First-principles data

We ran r2SCAN ΔSCF on HSE06 geometries on a Si atom (bonded to 4 O at 1.61 to 1.66 Å; 3.8 Å from the defect's centre; 0.8 Å into the amorphous SiO2 from the interface) at interstitial O (charge 0; 1.8 Å into the amorphous HfO2 from the interface) in a stack of amorphous HfO2 on an amorphous SiO2 substrate (remark: atoms' shifts narrowly missed their lab check; one small model of the interface; includes a wider rearrangement of the stack; atoms move off their sites; the frozen core made Si's shifts 12% too large in test molecules) and found that its Si 2p binding energy shift with respect to the same atom without the defect is 0.16 eV.
When a Si atom (bonded to 3 O at 1.60 to 1.66 Å and 1 C at 2.03 Å; 1.2 Å from the defect's centre; 1.1 Å into the amorphous SiO2 from the interface at the C face (000-1) of 4H-SiC) at an O vacancy (charge 0; 0.7 Å into the amorphous SiO2 from the interface at the C face (000-1) of 4H-SiC) in a stack of SiO2 on the polar faces of 4H-SiC is calculated with r2SCAN ΔSCF on HSE06 geometries (remark: atoms' shifts narrowly missed their lab check; one small model of the interface; the frozen core made Si's shifts 12% too large in test molecules; includes this model's interface dipole), the Si 2p CLS vs. the mean BE inside defect-free 4H-SiC is 1.98 eV.